Calculated properties

With HSE06 on r2SCAN geometries, we obtain for a Zn atom (bonded to 4 O; to 5 O without the defect; 3.02 Å from the defect) at an O vacancy (charge +2; the missing O was bonded to 2 In and 2 Zn; nearest metals In at 2.3 Å, In at 2.6 Å, Zn at 2.7 Å, Zn at 3.0 Å and Zn at 3.1 Å) in amorphous InGaZnO_x (In/Ga/Zn molar ratio 2/1/3) (remark: such values missed their lab check; a learned potential made the glass) a ⁶⁷Zn C_Q of -16.7 MHz. Calculations on the aqueous oxidation of the Si-Si bond of Si(OH)-Si at a corner of a ten-atom cage cut from silicon and capped with H, as on a (111) face (a cluster model of silicon) by H2O2 with HCl (3 further explicit waters, etchant at 1 mol/L, its parts already together, multistep oxidation) with ωB97M-V/C-PCM//B3LYP-D4 (remark: this method missed its lab check; the change with temperature is unreliable) yield a log10 k (Eyring, per bond, k in s⁻¹, 80 °C, 1 M preassociated etchant) of -6.6. With G0W0@ωB97X-D3(BJ)//ωB97X-D3(BJ), we obtain for gaseous BCl2(NEtMe) (name: dichloro(ethylmethylamino)borane) (remark: not checked against measurements) a vertical ionization energy from occupied level 15 (counted from the HOMO, degenerate levels as one) of 20.7 eV, a vertical ionization energy from occupied level 16 (counted from the HOMO, degenerate levels as one) of 22.5 eV, a vertical ionization energy from occupied level 17 (counted from the HOMO, degenerate levels as one) of 24.4 eV, a vertical ionization energy from occupied level 18 (counted from the HOMO, degenerate levels as one) of 25.0 eV, a vertical ionization energy from occupied level 19 (counted from the HOMO, degenerate levels as one) of 25.7 eV and a vertical ionization energy from occupied level 20 (counted from the HOMO, degenerate levels as one) of 28.8 eV. With GGA-PBEsol, we obtain for diffusion of the interstitial O along the coincidence interface of tetragonal MoSi2(110) with Ru(0001) (7:19 coincidence cell, rotation angle 4.2°, Ru strained by 1.6% and 1.3%) (remark: the same calculation in r2SCAN missed its lab check; an idealized interface) a migration barrier along [-111] of 1.21 eV, an E_m in the plane, perpendicular to [-111] of 1.21 eV, a lowest-direction migration energy relative to bulk of 0.34 eV and a migration barrier in the easiest direction minus the bulk's, plus the segregation energy of -1.16 eV. Calculations on bond scission in AlH(CH3)2* to give AlH(CH3)* and CH3* on Al-terminated Al3Ti(110) with a pre-existing Cl adlayer of 10.0 atoms per nm² (1.4 nm² surface supercell) with optB88-vdW//rev-vdW-DF2 (remark: the same calculation in rev-vdW-DF2 missed its lab check on clean surfaces' barriers; the surface itself rearranges; an adsorbed state may be short-lived; the layer has a lower arrangement that the search missed; may include a further rebuilding of the surface; only an estimate, as no saddle converged) yield a reaction barrier measured from the adsorbed reactant of 1.10 eV. Calculations on Si3H8* on Si-terminated tetragonal MoSi2(112) with Cl* preadsorbed at 8.1 nm⁻² (1.24 nm² surface supercell) with rev-vdW-DF2 (remark: the surface itself rearranges; the layer has a lower arrangement that the search missed; may include a further rebuilding of the surface) yield a maximum Si–H bond distance in the adsorbate of 1.50 Å and a Si–Si bond distance in the adsorbate of 2.35 Å. Calculations on polar o-phase (Pca21) Hf0.5Zr0.5O2(001) with RuAl(110) top and bottom contacts shorted together (8 cation planes thick, ordered alloy, CsCl-type RuAl strained to fit the film, abrupt single-domain model, polarization counted from cubic fluorite, with 1/2 O removed and 1/2 F added for each outermost cation at its top interface, polarized toward the top interface) with PBEsol on r2SCAN+rVV10 geometries (remark: not checked against measurements; includes any change in the interface's reconstruction) yield an energy change from the stoichiometric interface (relative to O2 and F2 at 0 K, uncorrected) of -0.11 eV per O replaced. Calculations on the etch step (*Si)(*SiH)2Si(CH3) + HF(g) → (*Si)(*SiH)SiF(CH3) + *SiH2 (HF breaking the Si-Si chain bond) on Si(110) with a monolayer of H (one on each outermost Si atom) (1.25 nm² supercell) with transition-state theory on rev-vdW-DF2//r2SCAN+rVV10 (remark: r2SCAN+rVV10 missed its lab check on barriers) yield a log10(r/s⁻¹) for barrier crossing per vacant site from the gas at 1 Torr and 25 °C of -26.1, a log10(r/s⁻¹) for barrier crossing per vacant site from the gas at 1 Torr and 250 °C of -13.9, a log10(r/s⁻¹) for barrier crossing per vacant site from the gas at 1 Torr and 600 °C of -7.3 and a log₁₀ of the surface reaction rate constant k (s⁻¹) from the adsorbed state at 25 °C of -19.4. Calculations on gaseous ZnEt2(OH2) (name: aquadiethylzinc) with G0W0@ωB97X-D3(BJ)//ωB97X-D3(BJ) (remark: not checked against measurements) yield a vertical ionization energy from occupied level 8 (counted from the HOMO, degenerate levels as one) of 14.1 eV, a vertical ionization energy from occupied level 9 (counted from the HOMO, degenerate levels as one) of 14.1 eV, a vertical ionization energy from occupied level 10 (counted from the HOMO, degenerate levels as one) of 14.5 eV, a vertical ionization energy from occupied level 11 (counted from the HOMO, degenerate levels as one) of 14.7 eV, a vertical ionization energy from occupied level 12 (counted from the HOMO, degenerate levels as one) of 15.3 eV and a vertical ionization energy from occupied level 13 (counted from the HOMO, degenerate levels as one) of 15.6 eV. Calculations on interstitial Ta in hexagonal La2O3 (P-3m1) with r²SCAN yield a nearest-neighbour Ta–O distance, charge state 0 of 2.27 Å and a nearest-neighbour Ta–O distance, charge state -1 of 2.29 Å. With HSE, we obtain for tellurium-site silicon in rhombohedral Bi2Te3 (Wyckoff position 6c, coordinated by 3 Bi and 2 Te at 3.36 Å on average) (remark: spin-orbit coupling matters here, and is left out; this method missed its lab check) a (+4/0) level relative to the valence band maximum of 0.35 eV, a (+4/0) level's depth below the conduction band minimum of 0.51 eV, a (0/−2) level relative to the valence band maximum of 0.43 eV and a (0/−2) level's depth below the conduction band minimum of 0.43 eV. Calculations on a shorted capacitor of wurtzite Al0.67Sc0.33N (0001) on Pt(111) and under Zr-ended ZrN(111) (8 cation planes thick, ordered alloy with zigzag chains of the rarer cation, fcc Pt and rock-salt ZrN strained to fit the film, abrupt single-domain model, polarized toward the top interface) with r2SCAN+rVV10 (remark: not checked against measurements) yield a normal component of the zero-field polarization for the geometry of the film's central layers, measured from the centrosymmetric layered hexagonal structure of 98.0 μC/cm², a mid-film electric displacement of 94.3 μC/cm², an out-of-plane strain at the film centre with respect to bulk constrained to the same in-plane lattice of -0.8 % and an avg. out-of-plane polar cation–anion offset (bulk) of 0.50 Å. Calculations on a free-standing 0.47 nm diameter [100] nanowire of AlSc (Pm-3m, cubic) (3 atoms/cell, cell formula Al2Sc) with r²SCAN (remark: the relaxation wasn't fully converged; magnetic here, unlike the bulk, perhaps spuriously) yield a Fermi-level DOS per atom of 0.726 states/(eV atom). Calculations on gaseous GaCl2(hfac) (name: dichloro(hexafluoroacetylacetonato)gallium) with ωB97M-V//ωB97X-D3(BJ) (remark: not checked against measurements) yield a vertical IP of 10.75 eV, a first adiabatic ionization energy of 10.11 eV, an electron affinity (vertical) of 2.13 eV, an AEA of 2.75 eV and a vertical detachment energy (VDE) of the anion of 3.28 eV. With HSE, we obtain for aluminum-site sodium in α-Al2O3 (R-3c, rhombohedral) (charge +1, spin 3/2, about C3 symmetry, nucleus: O with 4 Al at 1.84 to 2.04 Å, 2.77 Å from the atom with the most spin, mean of 3 alike) (remark: the ground state is unsure) a N_p↑ − N_p↓ in the atom's PAW sphere of 0.019 electrons. With r2SCAN ΔSCF on r2SCAN+rVV10 geometries, we obtain for a surface Si atom (bonded to 3 N, and to O of the adsorbate; 2.1 Å below the adsorbate-free surface's top heavy atom) beside reacted O2 (split into O (on N) and O (on Si)) on amorphous Si3N4 with 4.3 F and 4.3 NH per nm² (coverage 0.86 per nm²) (remark: its lab check passed, but had no case like this; one small patch, and a learned potential made the glass; the surface is metastable, as it has a lower form; other products may be lower) a Si 2p3/2 core ionization energy (relative to the vacuum level of the surface with no adsorbate, calibrated using one experimental peak) of 106.70 eV, a Si 2p3/2 binding energy shift relative to the substrate peak of -0.31 eV, an initial-state Si 2p3/2 chemical shift referenced to the substrate signal of -0.51 eV and a final-state (screening) contribution to the Si 2p3/2 binding energy shift from the substrate line of 0.20 eV.